Calculated properties

A Pt-on-Nb substitution (next to 2 Au and 12 Nb) in Nb3Au2 (I4/mmm, #139) (substituted fraction x = 1/15) was studied in TASK, where its density of states within about 0.4 eV of the Fermi level equals 0.656 states/eV per atom. Within HSE06 hybrid DFT, a neutral In-site vacancy (10-fold site) in SrIr2In9 (P6/mmm, #191) (36-atom cell, μi = μi(pure element)) (remark: doubtful: it includes the strain energy of another functional's geometry) is found to have a formation energy of 1.12 eV. Within r2SCAN+SOC, Rh4PtGa5 (P4/mmm, #123) is found to have a density of states within about 0.4 eV of the Fermi level of 0.323 states/eV per atom. A (110)-oriented slab of Al2Se3 (aluminum selenide) (slab thickness of about 7 Å) was studied in HSE06 hybrid DFT, where its theoretical band gap equals 3.17 eV.